First-principles data

rev-vdW-DF2 run on H2(ads) on Ru(0001) (2.5 CH3C5H4/nm² preadsorbed), surface cell area 1.59 nm² (remark: this method missed its lab check on clean surfaces; an adsorbed state may be short-lived; it may split as it lands; the clean surface's cell may differ in width) finished: change in adsorption energy relative to the clean surface (positive = weaker binding) = 0.17 eV
optB88-vdW//rev-vdW-DF2 run on Ta(CH3)3Cl2(ads) on Al3Ta(110) (Al-term., 7.2 CH3/nm² preadsorbed), surface cell area 1.4 nm² (remark: the same calculation in rev-vdW-DF2 missed its lab check on clean surfaces; the layer has a lower arrangement that the search missed; it binds differently on the clean surface) finished: change in adsorption energy relative to the clean surface (positive = weaker binding) = 0.17 eV
optB88-vdW//rev-vdW-DF2 run on SiH3N(CH3)2 adsorbed on Si-terminated tetragonal MoSi2(112) precovered with 3.6 (Cp) per nm², surface cell area 1.65 nm² (remark: the same calculation in rev-vdW-DF2 missed its lab check on clean surfaces; the search may have missed a lower arrangement of the layer; the clean surface's cell may differ in width; it binds differently on the clean surface) finished: change in adsorption energy relative to the clean surface (positive = weaker binding) = 0.76 eV
r2SCAN+rVV10//rev-vdW-DF2 run on HI adsorbed on the H-precovered Al-terminated θ-CuAl2(001) surface (19.2 H atoms/nm²), surface cell area 1.46 nm² (remark: the same calculation in rev-vdW-DF2 missed its lab check on clean surfaces; the surface itself rearranges; an adsorbed state may be short-lived) finished: change in adsorption energy relative to the clean surface (positive = weaker binding) = 0.06 eV
optB88-vdW//rev-vdW-DF2 run on CH2OH adsorbed on the Mo(321) surface with 1.8 preadsorbed acetylacetonate ligands per nm², 1.67 nm² cell, acac: acetylacetonate (remark: the same calculation in rev-vdW-DF2 missed its lab check on clean surfaces; the layer has a lower arrangement that the search missed; the clean surface's cell may differ in width) finished: change in adsorption energy relative to the clean surface (positive = weaker binding) = 0.06 eV
r2SCAN+rVV10//rev-vdW-DF2 run on SiH2I* on Ni/Si-terminated NiSi(111) bearing 1.9 pre-adsorbed N,N′-dimethylacetamidinate (Me-amd) ligands per nm², 1.54 nm² cell, Me-amd: N,N'-dimethylacetamidinate (remark: the same calculation in rev-vdW-DF2 missed its lab check on clean surfaces; the layer rearranges into a higher form than its reference, and a lower one may exist; the search may have missed a lower arrangement of the layer; the clean surface's cell may differ in width) finished: change in adsorption energy relative to the clean surface (positive = weaker binding) = -0.03 eV
r2SCAN+rVV10//rev-vdW-DF2 run on SiH2I2 adsorbed on Si-terminated C54-TiSi2(111) precovered with 3.9 (Cp) per nm², surface cell area 1.82 nm² (remark: the same calculation in rev-vdW-DF2 missed its lab check on clean surfaces; an adsorbed state may be short-lived; it may split as it lands; a pose with a barely broken bond is lower; the layer has a lower arrangement that the search missed; the clean surface's cell may differ in width; it binds differently on the clean surface) finished: change in adsorption energy relative to the clean surface (positive = weaker binding) = 0.00 eV
r2SCAN+rVV10//rev-vdW-DF2 run on CH3O(ads) on Ir(111) with an initial EtCp coverage of 1.9 per nm², surface cell area 1.61 nm² (remark: the same calculation in rev-vdW-DF2 missed its lab check on clean surfaces; the clean surface's cell may differ in width) finished: change in adsorption energy relative to the clean surface (positive = weaker binding) = 0.01 eV
r2SCAN+rVV10//rev-vdW-DF2 run on SiH3SiHSiH3 adsorbed on Si-terminated Mo3Si(110) precovered with 8.9 Cl per nm², surface cell area 1.35 nm² (remark: the same calculation in rev-vdW-DF2 missed its lab check on clean surfaces; the layer rearranges into a higher form than its reference, and a lower one may exist; an adsorbate has partly split) finished: change in adsorption energy relative to the clean surface (positive = weaker binding) = 2.62 eV
RPBE//rev-vdW-DF2 run on adsorbed RhCl(PF3)2 on Rh(111) with preadsorbed O at 10.2 atoms/nm², surface cell area 1.57 nm² (remark: the same calculation in rev-vdW-DF2 missed its lab check on clean surfaces; it may split as it lands) finished: change in adsorption energy relative to the clean surface (positive = weaker binding) = 1.36 eV
r2SCAN+rVV10//rev-vdW-DF2 run on Co(acac)3 adsorbed on Si-terminated CoSi2(111) precovered with 2.0 acac per nm², 1.49 nm² cell, acac: acetylacetonate (remark: the same calculation in rev-vdW-DF2 missed its lab check on clean surfaces; it binds differently on the clean surface) finished: change in adsorption energy relative to the clean surface (positive = weaker binding) = 0.27 eV
rev-vdW-DF2 run on AlH(CH3) adsorbed on Al-terminated Al3Ti(110) precovered with 15.0 F per nm², surface cell area 1.4 nm² (remark: this method missed its lab check on clean surfaces; the surface itself rearranges; the layer has a lower arrangement that the search missed; may include a further rebuilding of the surface; it binds differently on the clean surface) finished: change in adsorption energy relative to the clean surface (positive = weaker binding) = -0.07 eV
rev-vdW-DF2 run on Al(CH3)2 adsorbed on Al-terminated RuAl(100) precovered with 11.2 CO per nm², 1.07 nm² cell (remark: this method missed its lab check on clean surfaces; the layer rearranges into a higher form than its reference, and a lower one may exist; an adsorbed state may be short-lived; it binds differently on the clean surface) finished: change in adsorption energy relative to the clean surface (positive = weaker binding) = 1.32 eV
r2SCAN+rVV10//rev-vdW-DF2 run on Si3H8 adsorbed on Si-terminated IrSi(011) (axes b < a < c) precovered with 8.9 Cl per nm², surface cell area 1.57 nm² (remark: the same calculation in rev-vdW-DF2 missed its lab check on clean surfaces; an adsorbed state may be short-lived; it may split as it lands; it binds differently on the clean surface) finished: change in adsorption energy relative to the clean surface (positive = weaker binding) = 0.34 eV
rev-vdW-DF2 run on SiH3N(CH3)2 on Si-terminated tetragonal WSi2(112) with 8.0 preadsorbed Cl atoms per nm², surface cell area 1.24 nm² (remark: this method missed its lab check on clean surfaces; the surface itself rearranges; the layer has a lower arrangement that the search missed; may include a further rebuilding of the surface; it binds differently on the clean surface) finished: change in adsorption energy relative to the clean surface (positive = weaker binding) = 0.89 eV
r2SCAN+rVV10//rev-vdW-DF2 run on AlH3(N(CH3)3) adsorbed on Al/Co-terminated CoAl(110) precovered with 3.3 CH2CHCH2 per nm², 0.91 nm² cell (remark: the same calculation in rev-vdW-DF2 missed its lab check on clean surfaces; it may split as it lands; the slab's lower magnetic state isn't used) finished: change in adsorption energy relative to the clean surface (positive = weaker binding) = 0.60 eV
optB88-vdW//rev-vdW-DF2 run on SiH3CH3 adsorbed on Si-terminated PtSi(011) (axes b < a < c) precovered with 7.6 F per nm², surface cell area 1.58 nm² (remark: the same calculation in rev-vdW-DF2 missed its lab check on clean surfaces; the surface itself rearranges; the layer rearranges into a lower form than its reference; it may split as it lands; the layer has a lower arrangement that the search missed; may include a further rebuilding of the surface; it binds differently on the clean surface) finished: change in adsorption energy relative to the clean surface (positive = weaker binding) = -0.18 eV
optB88-vdW//rev-vdW-DF2 run on Al(CH3CH(CH2)CH3)3 adsorbed on Al/Sc-terminated Al3Sc(111) precovered with 5.4 I per nm², 2.03 nm² cell (remark: the same calculation in rev-vdW-DF2 missed its lab check on clean surfaces; it binds differently on the clean surface) finished: change in adsorption energy relative to the clean surface (positive = weaker binding) = 0.62 eV
optB88-vdW//rev-vdW-DF2 run on SiCl4 adsorbed on Co/Si-terminated CoSi(100) precovered with 1.3 iPr-amd per nm², 1.56 nm² cell, iPr-amd: N,N'-diisopropylacetamidinate (remark: the same calculation in rev-vdW-DF2 missed its lab check on clean surfaces; the clean surface's cell may differ in width) finished: change in adsorption energy relative to the clean surface (positive = weaker binding) = 0.05 eV